compound	case	theory	remark	gallium-71 quadrupolar coupling C_Q [MHz]	EFG tensor asymmetry
amorphous InGaZnO4	Ga atom (bonded to 4 O; 3.96 Å from the defect) at an O vacancy holding one H (charge -1; as H on metal; the missing O was bonded to 1 In and 3 Zn; nearest metals Zn at 1.7 Å, Zn at 1.9 Å, Zn at 2.6 Å, In at 3.1 Å and Ga at 3.3 Å)	r2SCAN	such values missed their lab check; a learned potential made the glass; metals trap two of the electrons, and in HSE06 such forms are almost never as stable as charge +1	-19.6	0.87